Computed values

formula & symmetry & system & method & remark & result \\
\hline
cubic Cd1 Pt1 V6 & No. 200 & - & DFT (PBEsol) & doubtful & resistivity ρ at 300 K 113.7 micro-ohm cm \\
orthorhombic Au3 Si1 Sr2 & No. 25 & - & vdW-DF-cx & doubtful: it includes the strain energy of another functional's geometry & heat of formation -0.67 eV atom⁻¹ \\
trigonal Hf1 S4 Zr1 & No. 164 & m/n superlattice, m = 1, n = 1 & rev-vdW-DF2 & - & κl,avg (300 K) 10.46 W/m-K; κL (⊥ c, 300 K) 14.86 W/m-K; isotopically pure lattice thermal conductivity κ_pure at 300 K, averaged over x, y and z 10.60 W/m-K \\
monoclinic Cs1 Ga1 Te2 & No. 5 & - & BLYP & - & theoretical bandgap 1.56 eV \\
Rb2TlInBr4 & P2/m & - & HISS+SOC & - & theoretical bandgap 3.61 eV \\
In3Ga2As2Bi3 & R3m & - & DFT (PBEsol) & - & c44 17.38 GPa; Hill-averaged Poisson ratio 0.318; aggregate compressional wave velocity VP 3.220 km/s; vt (polycrystal) 1.665 km/s; Debye temperature ΘD from the average sound velocity 175.8 K \\
rhombohedral Gd6 O12 Te1 & No. 148 & - & mBEEF & doubtful: it includes the strain energy of another functional's geometry & heat of formation -3.32 eV atom⁻¹ \\
SnTi3C2Ge2 & Pmm2 & - & SevenNet-0 (machine-learned potential) & doubtful: it relaxed to a cell whose proportions differ from the given one's by over 8% & heat of formation 0.07 eV atom⁻¹ \\
orthorhombic Pt1 Ti4 Zn1 & No. 65 & - & DFT (PBEsol) & - & Debye temperature ΘD from the average sound velocity 349.6 K \\
ZrTiGe2O8 & I-4 & - & PBEsol+DMFT & - & largest lasting magnetic moment of any d shell in the paramagnetic regime 0.022 μ_B; largest instantaneous d-electron local moment 1.148 μ_B \\
NaAg2ScCl6 & R-3 & - & DFT (r2SCAN) & - & volume per atom 23.9 Å3/atom \\
LiAgIn2 & Fm-3m & - & MACE-MPA-0 (machine-learned potential) & - & lowest q = 0 optical phonon frequency ν_opt (minus sign if imaginary) 85.28 1/cm \\
hexagonal Li1 Na2 P1 & No. 194 & - & DFT (PBEsol) & - & theoretical minimum direct energy gap 0.815 eV \\
tetragonal Mg3BN3 (magnesium boron nitride) & No. 123 & under biaxial strain of -1.5% in the (001) plane & TPSS & - & elastic strain energy 4.584 meV atom⁻¹; average of the two in-plane principal stresses (tension taken as positive) -4.492 GPa \\
chalcopyrite-type CuPN2 & - & - & r2SCAN-L & - & volume per atom 9.6 Å3/atom \\
NbRuCo2 & P4/mmm & - & RPA@r2SCAN & doubtful: it includes the strain energy of another functional's geometry & heat of formation -0.09 eV atom⁻¹ \\